Calculated properties

Calculations on Nb substituting for Hf in Hf2TiGeO8 (P2/m) (1 in 4) with r2SCAN+D3(BJ) yield a largest spin moment on one atom of 0.336 μB.
With DFT-HSE06, we obtain for As1 Cu1 F1 Sr1 (P4/nmm) a density of states within about 0.2 eV of the Fermi level of 0.252 states/eV per atom.
Calculations on the (100) surface plane of Ag2 Ba2 Se5 Th1 (C2/m) (12.7-Å-thick slab) with r2SCAN+D3(BJ) yield a computed band gap of 1.51 eV.
With DFT-HSE06, we obtain for the (112̄0) surface plane of dilithium peroxide (LiO) (P6̄m2) (7.8-Å-thick slab) an electron affinity of 1.23 eV.
Calculations on the (110) surface plane of Ir5 Rh1 (Amm2) (5.8-Å-thick slab) with DFT-HSE06 yield a computed band gap of 0.00 eV.
Calculations on the (010) surface plane of Bi2 Cl1 S4 Sc1 (C2/m) (7.8-Å-thick slab) with DFT-PBEsol yield an ionization potential of 6.25 eV.
With HISS, we obtain for a (110)-cut slab of Au2 Bi1 Sr2 (thickness: approx. 14 Å, indexing: ordered cell) (remark: doubtful) a work function of 2.51 eV.
Calculations on Bi2 Ga1 Hf3 Zr3 (P6̄2m) with DFT-r2SCAN yield an elastic Debye temperature of 276.7 K.
With DFT-r2SCAN, we obtain for Mg1 Pb2 S3 Sn1 Te1 (P1̄) a volume of 26.2 Å³/atom.
With vdW-DF2, we obtain for a substitutional Ga impurity at the Co site in cobalt distannide (CoSn₂) (I4/mcm) (sublattice concentration 1/8) (remark: doubtful: it includes the strain energy of another functional's geometry) a substitution energy of 0.09 eV.
With rVV10, we obtain for an isolated sheet of Gd1 I1 S1 (Pmmn) (1L) a formation energy of -2.00 eV/atom.
With optPBE-vdW, we obtain for a substitutional Al impurity at the Si site in ordered TaNiGe₀.₅Si₀.₅ (Pmc2₁) (sublattice concentration 1/4) a density of states within about 0.4 eV of the Fermi level of 0.581 states/eV per atom.
Calculations on a (110) film of TiAg2Al (about 8 Å thick) with DFT-HSE06 yield a computed band gap of 0.00 eV.
With sX-LDA, we obtain for a substitutional Cd impurity at the Cu site in Cu2 Fe1 In1 Se4 (I4̄2m) (sublattice concentration 1/8) a net spin moment of the cell of 19.25 μB and a largest spin moment on one atom of 4.321 μB.
With DFT-r2SCAN, we obtain for a substitutional Zn impurity at the Cu site in Co1 Cu1 Ti2 (Fm3̄m) (sublattice concentration 1/8) a lattice constant a of 6.012 Å, a mean distance from the doped site to its 8 nearest neighbours of 2.635 Å and a change in volume per atom of 0.488 %.
With DFT-PBEsol, we obtain for a substitutional P impurity at the O site in Cu3 O12 Ru4 (Im3̄) (sublattice concentration 1/24) a substitution energy of 2.33 eV.
Calculations on F8 Ge2 Zr1 (C2/m) with rVV10 yield a volume of 15.6 Å³/atom.
With DFT-r2SCAN, we obtain for the (112̄0) surface plane of Cu1 K1 Se1 (P6₃/mmc) (8.2-Å-thick slab) a surface energy of 0.39 J/m2.
With DFT-PBEsol, we obtain for a substitutional Sb impurity at the As site in neptunium monoarsenide (NpAs) (Fm3̄m) (sublattice concentration 1/16) a lattice constant a of 5.746 Å, a mean distance from the doped site to its 6 nearest neighbours of 2.961 Å and a change in volume per atom of 1.316 %.
With DFT-r2SCAN, we obtain for the (010) surface plane of ordered Hg₀.₅Zn₀.₅Te (Pna2₁) (8.9-Å-thick slab) an ionization potential of 5.44 eV.
Calculations on stillwellite-type strontium borophosphate (P3₂21) with DFT-r2SCAN yield a formation energy of -2.95 eV/atom.
Calculations on Au2Sn3 (R-3c) with r2SCAN+SOC yield a density of states within about 0.2 eV of the Fermi level of 0.394 states/eV per atom.
With r2SCAN+D3(BJ), we obtain for C1 Hf2 N5 Zr4 (Pmmm) a density of states within about 0.4 eV of the Fermi level of 0.298 states/eV per atom.
Measurements on ZnSiO3 (ilmenite, R-3) find a density of 5.253 g/cm³ (X-ray density, powder X-ray diffraction). With DFT-HSE06, we obtain for zinc metasilicate (ZnSiO₃) (Pnc2) a lattice constant a of 4.960 Å, a lattice constant b of 7.198 Å, a lattice constant c of 4.842 Å, a density of 5.435 g/cm³, a mean distance to the nearest neighbour of 1.826 Å and a shortest distance between two atoms of 1.765 Å.
With DFT-PBEsol, we obtain for Hf6PtP2 (P-62m) a bulk modulus of 159 GPa.
Calculations on Sr2Lu2CP2 (P-6m2) (under -0.75% of biaxial strain in the (0001) plane (on the ordered crystal's own axes)) with DFT-PBEsol yield a lattice constant a of 4.024 Å and a lattice constant c of 12.46 Å.
With DFT-PBEsol, we obtain for a (110) film of ScPd (about 9 Å thick, with Hf for the outermost Sc) a mean distance to the nearest neighbour of 2.653 Å, a height between the outermost atoms of 8.050 Å and a distance from a replaced site to the nearest atom of the rest of the film of 2.600 Å.
With DFT-PBEsol, we obtain for a neutral Zn-on-Pt antisite (7-fold site) in Ba3 Pt4 Zn7 (P1̄) (supercell of 28 atoms) a density of states within about 0.4 eV of the Fermi level of 0.450 states/eV per atom.
Calculations on the (001) surface plane of rutile vanadium(IV) oxide (P4₂/mnm) (5.6-Å-thick slab) with DFT-PBEsol yield a density of states within about 0.2 eV of the Fermi level of 0.503 states/eV per atom, a spin polarisation near the Fermi level of 91.40 % and a largest spin moment on one atom of 0.809 μB.
Calculations on a neutral missing Ti atom in Al1 Pt2 Ti1 (P4/mmm) (supercell of 32 atoms) with DFT-HSE06 yield a density of states within about 0.4 eV of the Fermi level of 0.478 states/eV per atom.
With rev-vdW-DF2, we obtain for a neutral missing Pt atom (site 3 of 3) in Al1 Pt4 Si3 Sr2 (P4̄m2) (supercell of 30 atoms) a density of states within about 0.4 eV of the Fermi level of 0.448 states/eV per atom.
Calculations on the (100) surface plane of Ir1 Pd2 Zn5 (I4/mmm) (9.7-Å-thick slab) with DFT-r2SCAN yield a work function of 4.65 eV.